Calculated properties

RuHCl(CO)3 adsorbed on Al-terminated RuAl(100); rev-vdW-DF2 (remark: some starts fell apart, so it may be short-lived); d$_{min}$(Ru–Al), adsorbate Ru to surface Al 2.67 Å; d$_{min}$(C–Al), adsorbate C to surface Al 2.12 Å; d$_{min}$(Cl–Al), adsorbate Cl to surface Al 2.27 Å; d$_{min}$(H–Al), adsorbate H to surface Al 1.85 Å; longest Ru-C bond length in the adsorbate 2.06 Å; longest C-O bond length in the adsorbate 1.18 Å